Q: What does r2SCAN+DMFT at 600 K with a fixed double counting give for iron diantimonide in Pnnm, No. 58 (double counting: fixed, bands: r2scan, kelvin: 600)?
A: The magnetic ions' share of the states at the poorer edge of the gap by DMFT, taken as 0 if there is no gap or a wide band sets it is 0.00 %.

Q: What does DFT (r2SCAN) give for HfAlC in P3?
A: The density is 8.74 g/cm³, the energy above competing phases is 93 meV/atom, the cohesive energy is 6.51 eV/atom and the states at Fermi level is 0.21 per eV per atom.

Task: estimate the r2SCAN+U result for VMnF₅ in C2/c, No. 15.
Answer: magnetic moment 0.00 μB per atom

Q: What does r2SCAN+rVV10 give for MgSi₂Se₅ in C222₁, No. 20?
A: The density is 3.93 g/cm³ and the cohesive energy is 3.80 eV/atom.

Q: What does DFT (r2SCAN) give for WBa₂PN₅ in R3m, No. 160?
A: The magnetic moment is 0.00 μB per atom.

Q: What does DFT (r2SCAN) give for MgNiO3 in R-3?
A: The formation energy is -1.74 eV per atom.

Q: What does DFT (r2SCAN) give for HfMn in C2/m (remark: the magnetic order is undecided)?
A: The magnetic moment is 0.25 μB per atom.

Task: estimate the DFT (r2SCAN) result for TaPdBO₆ in P2₁/c, No. 14.
Answer: calculated least direct gap 0.67 eV

Task: estimate the DFT (r2SCAN) result for WZrNiN₄ in Cmcm, No. 63.
Answer: calculated band gap 0.88 eV

Task: estimate the hybrid DFT (HSE06) result for HfHO in P4/nmm, No. 129.
Answer: calculated band gap 0.00 eV

Q: What does DFT (r2SCAN) give for CaRuSiO5 in C2/c (remark: not an altermagnet)?
A: The spin polarisation of a current along its best direction is 0.00 %, the largest altermagnetic splitting is 0.00 eV and the mean altermagnetic splitting is 0.000 eV.

Task: estimate the PBEsol+DMFT at 600 K with a fixed double counting result for Cu₃PtPdNi₃ in P4mm, No. 99 (double counting: fixed, bands: pbesol, kelvin: 600).
Answer: magnetic ions' share of the states at the poorer edge of the gap by DMFT, taken as 0 if there is no gap or a wide band sets it 0.00 %